DFT results

When SrSe3 in P-421m is calculated with r2SCAN and r2SCAN+rVV10, the ordinary index of refraction n_o (E ⊥ c) is 2.838 and the refractive index n_c (E ∥ c) is 2.816.
When zinc-blende indium monoantimonide is calculated with r2SCAN with spin–orbit coupling (remark: The undoped crystal's own electrons and holes change the coefficient by 10 μV/K or more up to 10¹⁹ per cm³ at 300 K, up to 10¹⁹ at 600 K and up to 10¹⁹ at 900 K, and the second set's often at heavier doping and lower temperature too. Those values, of which some even have their sign reversed, hang on the gap, and on giving electrons and holes the same relaxation time. r2SCAN can close a real gap. HSE06 gives these bands a gap of 0.12 eV), the σ/τ at zero doping and T = 300 K is 0.37 ×10¹⁸ per Ω m s, the σ/τ at zero doping and T = 600 K is 0.96 ×10¹⁸ per Ω m s and the σ/τ at zero doping and T = 900 K is 1.8 ×10¹⁸ per Ω m s.
When Ge1 In1 Se3 in #162 is calculated with r2SCAN and r2SCAN+rVV10, the ion-clamped dielectric constant is 8.20, the ε_ion is 5.56, the refractive index is 2.86, the linear birefringence is 0.617, the reflectance in the transparent region below the gap is 0.233 and the clamped-ion polarisability is 21.6 Å³ per formula unit.
When electrons in NbBr4 in C2/m is calculated with r2SCAN with spin–orbit coupling (remark: The undoped crystal's own electrons and holes change the coefficient by 10 μV/K or more up to 10¹⁸ per cm³ at 900 K, and the second set's often at heavier doping and lower temperature too. Those values hang on the gap, and on giving electrons and holes the same relaxation time. r2SCAN usually makes a gap too narrow. HSE06 gives these bands a gap of 1.75 eV), the (PF/τ)_max (300 K) is 6.0 ×10¹⁰ W/(m K² s), the (PF/τ)_max (600 K) is 11 ×10¹⁰ W/(m K² s) and the (PF/τ)_max (900 K) is 12 ×10¹⁰ W/(m K² s).